DFT results

| crystal | symmetry | case | functional | calculated bandgap energy [eV] | observed |
|---|---|---|---|---|---|
| ordered Si₀.₅Ge₀.₅ | R3̄m | -1% [112̄0] uniaxial strain | HSE03 | 0.8 | Si0.5Ge0.5 (alloy, amorphous): optical gap = 1.43 eV (film, hydrogenated a-Si,Ge:H, about 50 at.% Ge, magnetron sputtered, Tauc plot) |